monoclinic Ge$_{6}$Pb$_{3}$Sn$_{7}$ (Pm, No. 6) by PBEsol → E$_{f}$ 0.12 eV atom⁻¹
hexagonal CNbSiZr (P6$_{3}$mc, No. 186) by LDA → E$_{f}$ -0.76 eV atom⁻¹
monoclinic strontium palladium platinum arsenide (Sr$_{4}$PdPt$_{3}$As$_{4}$) (C2, No. 5) by MACE-MPA-0 (machine-learned potential) → E$_{f}$ -1.02 eV atom⁻¹
cubic hafnium carbide (Hf$_{4}$C) (Pm$\bar{3}$m, No. 221) by PBEsol → E$_{f}$ -0.27 eV atom⁻¹
rhombohedral B$_{3}$N$_{2}$Sb (R32, No. 155) by rev-vdW-DF2 → E$_{f}$ -0.37 eV atom⁻¹
tetragonal Ta-Nb-Ir-Ni compound Ta$_{5}$NbIr$_{2}$Ni$_{4}$ (I4/mmm, No. 139) by r²SCAN → E$_{f}$ -0.28 eV atom⁻¹
HfPd6Cd (P4/mmm) by AM05 → E$_{f}$ -0.60 eV atom⁻¹
YScPt (P4/nmm) by PET-OMat-S (machine-learned potential) → E$_{f}$ -0.92 eV atom⁻¹